Simulation summary

Calculations on cobalt diffusion via vacancies in Ti2AlN in No. 194 (occupying the Al lattice site, associated with a missing Al atom) with DFT (r2SCAN) (remark: not checked against measurements; activation energies built on it missed their lab check) yield a migration energy in the (001) plane of 0.86 eV and a maximum saddle-point energy of the dopant-moving jumps, with the lowest dopant–vacancy pair as zero of 0.86 eV.
With DFT (r2SCAN), we obtain for silver diffusion via vacancies in NiSi in No. 62 (Si sublattice, paired with V_Si, lattice parameters b < a < c) (remark: not checked against measurements; an upper bound; activation energies built on it missed their lab check) a diffusion barrier along [010] of 1.36 eV, an upper limit on the migration energy for diffusion in all three dimensions of 1.61 eV and a maximum saddle-point energy of the dopant-moving jumps, with the lowest dopant–vacancy pair as zero of 0.32 eV.
With DFT (r2SCAN), we obtain for interstitial carbon diffusion in face-centered cubic Rh (path: the lowest for long-range travel) a migration barrier Em of 1.63 eV.
Calculations on diffusion of the Ni vacancy along the Σ3 (111)[1-10] symmetric tilt grain boundary in CsCl-type NiAl with DFT (PBEsol) (remark: not checked against measurements) yield a migration energy barrier in the [1-10] direction of 2.20 eV, a migration energy barrier in the [11-2] direction of 2.20 eV, a lowest-direction migration energy relative to bulk of -0.44 eV and a migration barrier in the easiest direction minus the bulk's, plus the segregation energy of -0.63 eV.
Calculations on interstitial platinum diffusion in beta-Ga2O3 in No. 12 (path: the lowest for long-range travel along one line, charge +2) with DFT (r2SCAN) (remark: not checked against measurements) yield a migration barrier Em of 1.17 eV.
With DFT (r2SCAN), we obtain for copper diffusion via vacancies in NbC in No. 225 (occupying the Nb lattice site, associated with a missing Nb atom) (remark: not checked against measurements; activation energies built on it missed their lab check) a 3D migration barrier of 3.73 eV and a maximum saddle-point energy of the dopant-moving jumps, with the lowest dopant–vacancy pair as zero of 0.22 eV.
With optB86b-vdW on r2SCAN geometries, we obtain for Cu migration by the interstitial mechanism in Nb in Im-3m (remark: not checked against measurements; activation energies built on it missed their lab check) a 3D migration barrier of 0.04 eV.
Calculations on Li migration by the interstitial mechanism in wurtzite AlN in P63mc (path: the lowest for long-range travel along one line, charge +1) with DFT (PBEsol) (remark: not checked against measurements) yield a migration barrier Em of 1.37 eV, an activation volume for migration (positive when the barrier increases with pressure) of 1.7 Å³, a dE_m/dε for in-plane biaxial strain, (001) plane (ε > 0 in tension) of -95 meV/% and a strain derivative of the migration barrier for uniaxial stress along [100] (tensile strain positive) of -33 meV/%.